Simulation summary

1. C2 Hf2 N1 Zr1 (P3m1), Mo at the Hf position (next to 3 C and 3 N), substitution level 1/8: HSE06 density of electronic states g(E) within roughly 0.4 eV on either side of the Fermi level 0.205 states/eV per atom
2. Hf3Zr2S2Se8 (Cm), sheet, 2 layers: rVV10 cleaving energy 0.41 J/m²
3. ordered WS0.5Se1.5 (Pmm2), As at the Se position (site 1 of 3), substitution level 1/12: HSE06+D3(BJ) (remark: doubtful: it includes the strain energy of another functional's geometry) substitutional energy 1.85 eV
4. KBr2 (C2/m), (010) surface, 4.9 Å film: TASK ionization potential 6.67 eV
5. Cd1 Hg1 Te8 Zn6 (Cm), neutral Te-site vacancy (site 2 of 8), 32-site supercell, all Δμ = 0 relative to the elemental phases: LDA (remark: doubtful: it includes the strain energy of another functional's geometry) formation enthalpy 3.26 eV
6. ilmenite NiTiO3 (R-3), Te substituting for Ti, 1 in 8: DD-PBE0 (remark: not the ground state) calculated maximum bandgap in the neighbourhood of the Fermi energy 1.885 eV, calculated energy separation between the highest filled and lowest empty states 1.885 eV, net spin magnetic moment per cell 16 Bohr magnetons, largest local spin magnetic moment μ_spin 1.660 Bohr magnetons
7. Ge3 O8 Ti1 (Pmmm), Ga at the Ge position (site 2 of 3), substitution level 1/9: HSE06 substitutional energy 2.11 eV
8. Ir2 P2 Y1, (100)-oriented film, slab thickness of about 8 Å, indexed in the ordered cell, Ir atoms nearest the surface replaced with Rh: PBEsol+DMFT largest screened d-shell local moment in the paramagnetic phase 0.053 Bohr magnetons, instantaneous d-shell moment (maximum over sites) 1.172 Bohr magnetons, quasiparticle mass enhancement 1.012
9. tysonite-type BiF3 (0001), film thickness 10.7 Å: LDA (remark: doubtful: it includes the strain energy of another functional's geometry) surface energy σ 0.56 J/m²
10. Cr2 Ge1 S2 Se4 V1 (P1): PBEsol density of electronic states g(E) within roughly 0.4 eV on either side of the Fermi level 0.451 states/eV per atom, spin polarisation near the Fermi level 66.71 %, largest local spin magnetic moment μ_spin 2.647 Bohr magnetons, alloy formation enthalpy from the R3 parent compounds GeCr2VSe6 and GeCr2VS6 13.06 meV/atom
11. In1 Li1 Se2 (I41/amd): r2SCAN (remark: doubtful: it includes the strain energy of another functional's geometry) ΔH_f -0.95 eV/atom
12. Bi1 Sc3 Te2, (001)-oriented film, slab thickness of about 12 Å, indexed in the ordered cell, Te atoms nearest the surface replaced with S: r2SCAN work function Φ 2.89 eV